4H-SiC in P63mc, Cl on C's site next to interstitial F, 4H polytype, charge -1, spin 1/2, on the hexagonal site of C, about C1 symmetry, nucleus: Cl with 3 Si at 2.03 to 2.53 Å and 1 F at 2.20 Å, part of the defect, 2.53 Å from the atom with the most spin | HSE06 | net unpaired spin inside the atomic Voronoi polyhedron 0.024 electrons | N<sub>s</sub>↑ − N<sub>s</sub>↓ in the atom's PAW sphere 0.002 electrons | N<sub>p</sub>↑ − N<sub>p</sub>↓ in the atom's PAW sphere 0.008 electrons | d contribution to the site's PAW-sphere spin magnetisation 0.005 electrons
zincblende gallium monophosphide, cadmium–vacancy defect pair (Cd<sub>Ga</sub>–Va<sub>P</sub>), charge +1, spin 1/2, about Cs symmetry, nucleus: P with 4 Ga at 2.36 Å, 5.79 Å from the atom with the most spin, mean of 2 alike | PBEsol on HSE06 geometries (remark: this charge is never the stable one) | net unpaired spin inside the atomic Voronoi polyhedron 0.005 electrons
monoclinic hafnium(IV) oxide, scandium–silicon defect pair (Sc<sub>Hf</sub>–Si<sub>Hf</sub>), charge 0, spin 1/2, about C1 symmetry, nucleus: Si with 5 O at 1.67 to 1.84 Å, part of the defect, 1.73 Å from the atom with the most spin | DD-PBE0 on HSE06 geometries (remark: a lower, rearranged state exists) | net unpaired spin inside the atomic Voronoi polyhedron -0.004 electrons
zincblende indium monophosphide, substitutional manganese on the indium site, charge -1, spin 5/2, about Td symmetry, nucleus: In with 4 P at 2.55 to 2.56 Å, 8.35 Å from the atom with the most spin, mean of 12 alike | r²SCAN on HSE06 geometries | net unpaired spin inside the atomic Voronoi polyhedron 0.001 electrons
monoclinic ZrO2 in P21/c, La on Zr's site next to interstitial H, charge +1, spin 1/2, about C1 symmetry, nucleus: La with 7 O at 2.29 to 2.45 Å and 1 H at 2.86 Å, part of the defect, 2.35 Å from the atom with the most spin | DD-PBE0 on HSE06 geometries (remark: a lower, rearranged state exists) | net unpaired spin inside the atomic Voronoi polyhedron 0.025 electrons
diamond cubic Si in Fd-3m, Au on Si's site next to Te on Si's site, charge +1, spin 1, about C3v symmetry, nucleus: Te with 3 Si at 2.57 Å and 1 Au at 2.74 Å, part of the defect, 2.74 Å from the atom with the most spin | HSE06 (remark: the ground state is unsure) | net unpaired spin inside the atomic Voronoi polyhedron 0.013 electrons | N<sub>s</sub>↑ − N<sub>s</sub>↓ in the atom's PAW sphere -0.002 electrons | N<sub>p</sub>↑ − N<sub>p</sub>↓ in the atom's PAW sphere -0.007 electrons | d contribution to the site's PAW-sphere spin magnetisation 0.008 electrons
β-trisilicon tetranitride, substitutional niobium on the silicon site, charge 0, spin 1/2, about Cs symmetry, nucleus: Nb with 5 N at 1.94 to 2.76 Å, part of the defect and with the most spin | DD-PBE0 on HSE06 geometries | net unpaired spin inside the atomic Voronoi polyhedron 0.716 electrons
HfZrO4 in Pc, Al on Zr's site next to a vacancy of O, polar orthorhombic phase, Hf and Zr in alternate (001) planes, charge 0, spin 1/2, on the O site with 2 Hf and 2 Zr at a mean 2.19 Å, about C1 symmetry, nucleus: Hf with 6 O at 2.03 to 2.25 Å, 3.44 Å from the atom with the most spin | DD-PBE0 on HSE06 geometries | net unpaired spin inside the atomic Voronoi polyhedron 0.126 electrons